First-principles data

Al4PN3 (P-43m)
functional: PBEsol
calculated density: 2.975 g/cm^3
average nearest-neighbor distance: 1.993 Å
unit-cell edge length a: 4.657 Å
average distance from P to its 4 nearest neighbors: 2.200 Å
average distance from N to its 4 nearest neighbors: 1.963 Å

In3PSb2 (Imm2)
functional: LDA
lowest optical-branch frequency at the BZ center (negative for an imaginary mode): 41.05 cm^-1